First-principles data

HSE06 with independent particles, at 589 nm predicts that TlGeAsO₆ (P3̄1c) (wavelength: 589) has a refractive index at 589 nm, if that lies below the direct gap, on HSE06's bands of 2.07 and a birefringence at 589 nm, if that lies below the direct gap, on HSE06's bands of 0.020.